DFT results

[PET-MAD-S 1.6+D3(BJ) (machine-learned potential)] molybdenum diselenide, sheet, on the lattice of MoS2: frequency of the lowest Γ-point optical mode (negative values denote imaginary frequencies) = 162.9 cm-1